First-principles data

rhombohedral lanthanum aluminium oxide in R-3c, No. 167, (F_O–N_O) defect complex, most stable configuration of each charge state by r2SCAN (remark: rough, as the host's stress is far from linear; the supercell may bias an open shell's anisotropy; not checked against measurements) -> slope of the formation energy with tensile biaxial strain in the (001) plane (charge +1, Fermi level at the valence band top) -71 meV/%, slope of the formation energy with tensile strain under uniaxial stress along [100] (charge +1, Fermi level at the valence band top, minimum over orientations) -48 meV/%, slope of the formation energy with tensile strain under uniaxial stress along [100] (charge +1, Fermi level at the valence band top, maximum over orientations) 9 meV/%